{"formula": "clean Si(001)-2×1", "case": "band of the Si-H stretch of SiH3 bonded to C (the lower in wavenumber of 2 such; 2 modes per cell) at the reacting site after the step SiH4(g) → SiH3* + H* (at the two atoms of one dimer (bare Si and bare C)), 2.4 nm² cell", "xc": "r2SCAN+rVV10", "remark": "not checked against measurements; this method's intensities are noisy on Si and Ge, and weak ones by twofold or more; the structure has an imaginary mode, so may not be a minimum; the product may have lower forms", "infrared intensity (per cell, field normal to the surface) [km/mol]": 0.3}
{"formula": "hydroxylated α-cristobalite SiO2(101) (single silanols, 4.9 OH/nm²)", "case": "band of the antisymmetric C-H stretch of CH3 bonded to C (2 modes per cell) at the reacting site after the step O-H* + Si(nPr)Cl3 → O-Si(nPr)Cl2* + HCl, simulation cell of 1.6 nm²", "xc": "PBEsol", "remark": "not checked against measurements; the product may have lower forms; rough, from few k-points", "infrared intensity (per cell, summed over both in-plane directions) [km/mol]": 26}